Calculated properties

| formula | symmetry | case | theory | remark | result |
|---|---|---|---|---|---|
| Ni6SnTeSe | I4mm, no. 107 | (100) surface plane, 7.4 Å thick | r2SCAN meta-GGA | - | average DOS within approximately ±0.2 eV of the Fermi level 0.799 states/eV per atom |
| MgNbCo2 | P4/mmm, no. 123 | (110) surface plane, 4.3 Å thick | HSE06 hybrid DFT | - | average DOS within approximately ±0.2 eV of the Fermi level 0.560 states/eV per atom; spin polarization ratio near the Fermi energy -14.16 %; highest spin moment of any atom 1.574 Bohr magnetons |
| CoNi2Se4 | C2/m, no. 12 | (001) surface plane, 10.6 Å thick | r²SCAN+SOC | - | average DOS within approximately ±0.2 eV of the Fermi level 0.737 states/eV per atom |
| SrPt2ZnGe | - | slab cut parallel to the (100) plane, ~9 Å thick, indexed on the ordered crystal's axes | HSE06 hybrid DFT | doubtful | average DOS within approximately ±0.2 eV of the Fermi level 0.324 states/eV per atom |
| Ta5Mn4Fe | P4/mmm, no. 123 | (110) surface plane, 8.6 Å thick | HISS | - | average DOS within approximately ±0.2 eV of the Fermi level 0.298 states/eV per atom; spin polarization ratio near the Fermi energy -6.62 %; highest spin moment of any atom 3.791 Bohr magnetons |
| TaCo2B4 | Immm, no. 71 | - | DFT (PBEsol) | - | average DOS within approximately ±0.2 eV of the Fermi level 0.284 states/eV per atom |
| Pd5Au | C2/m | (010) surface, 8.3 Å film | optB88-vdW | doubtful | average DOS within approximately ±0.2 eV of the Fermi level 1.972 states/eV per atom |
| Au3Zn | P-6m2, no. 187 | (11-20) surface plane, 5.8 Å thick | HSEsol | doubtful | average DOS within approximately ±0.2 eV of the Fermi level 0.346 states/eV per atom |